First-principles data

SrIrFeB2 in I-4m2 was studied in HSE (remark: doubtful), where its formation energy equals -0.24 eV per atom.
CdI4Nb in C2/m, No. 12 was studied in rVV10, where its lowest optical phonon at the zone centre (negative if imaginary) equals 42.14 cm⁻¹.
Within GGA-PBEsol, Si4GeSn3 in Pmm2 (+1.6% biaxial strain in the (010) plane) is found to have a volume of 25.8 Å³ per atom.
CHf3N3Zr in Immm, No. 71 was studied in HSE, where its density of states within about 0.2 eV of the Fermi level equals 0.221 states/eV per atom.
Mn4SSeTe3Zn in Cm, No. 8 was studied in GGA-PBEsol (remark: not the ground state), where its volume equals 26.4 Å³ per atom.
Cu2InNi in P4/mmm, No. 123 was studied in GGA-PBEsol (remark: without LO-TO splitting), where its highest zone-center phonon frequency equals 232 cm⁻¹.
CdPbSe4Sn2 in P2/m, No. 10 was studied in LDA, where its formation energy equals -0.42 eV per atom.
Within MACE-MPA-0 (machine-learned potential), In3LaPt in I4mm, No. 107 is found to have a formation energy of -0.61 eV per atom.
AgAuRb2Te2 in P-6m2, No. 187 (on the lattice of K2AgAuTe2) was studied in HSE (remark: doubtful), where its theoretical band gap equals 0.20 eV.
Within r²SCAN, Cd2InKTe4 in I-42m, No. 121 is found to have a hole mass (harmonic mean over directions) of 0.391 m_e and a highest zone-centre vibration of the computed cell of 171.2 cm⁻¹.
Within r²SCAN, BaMgO8S2 in R-3, No. 148 (-1.2% biaxial strain in the (10-10) plane) is found to have a theoretical band gap of 7.09 eV.
Ga4AlP3As2 in R3m (+1.5% biaxial strain in the (10-10) plane) was studied in r²SCAN, where its theoretical band gap equals 1.47 eV.
Within SevenNet-0 (machine-learned potential), AlLa2Ni8Si in Immm, No. 71 is found to have a bulk modulus of 126 GPa.
Within MS0, Ag3As2FrRb2 in R-3m, No. 166 is found to have a hole mass (harmonic mean over directions) of 0.808 m_e.
Al3Ta in P4/mmm, No. 123 was studied in HSE, where its theoretical band gap equals 0.00 eV. Experimentally, Al3Ta (I4/mmm) has a band gap of 0 eV (metallic, no gap).
Within GGA-PBEsol, In2O5Si in Cmcm, No. 63 is found to have a volume of 12.2 Å³ per atom.